Q: What does HSE06@PBE give for BF2Hg2O3Rb (space group R32)?
A: The calculated direct band gap is 3.238 eV.

Q: What does HSEsol give for GeTiO3 (space group R-3) (-2% biaxial strain in the (0001) plane)?
A: The calculated direct band gap is 2.468 eV.